DFT results

[r2SCAN+D3(BJ)-ATM] YGaN2 (P2/m), on the lattice of ScGaN2: mean electronic relative permittivity = 7.948, long-wavelength refractive index (mean over directions) = 2.819